First-principles data

Compound & Space group & Functional & 11 component of the elastic stiffness tensor in Voigt notation [GPa] & 12 component of the elastic stiffness tensor in Voigt notation [GPa] & 13 component of the elastic stiffness tensor in Voigt notation [GPa] & 22 component of the elastic stiffness tensor in Voigt notation [GPa] & 23 component of the elastic stiffness tensor in Voigt notation [GPa] & 33 component of the elastic stiffness tensor in Voigt notation [GPa] \\
\hline
Ti$_{4}$C$_{3}$ & C2/m, #12 & DFT (r2SCAN) & 376 & 91.7 & 123 & 424 & 121 & 354 \\